Computed values

According to r2SCAN+rVV10, o-HfO₂ (Pca2₁, polar) with 1.56% of O sites vacant and uncompensated ((111) film at 0% biaxial strain, Hf32O63 cell, uniform polarization reversal through the tetragonal structure) (remark: not checked against measurements) has a ΔE_sw (switching barrier) of 83.5 meV per formula unit, an end-point energy difference of the switching path (final minus initial) at fixed dopant arrangement of 0.0 meV per formula unit, a spontaneous polarization P_s (half the switched charge along c) of 54.6 μC/cm² and a spontaneous polarization P_s perpendicular to the film plane of 31.9 μC/cm².